DFT results

Within r2SCAN+rVV10, PbAl2HfO6 (space group #123) is found to have a Debye characteristic temperature from elastic data of 603.9 K. Within optB88-vdW, PdSb2 (space group Pa-3) is found to have a density of states within about 0.4 eV of the Fermi energy of 0.386 states/eV per atom.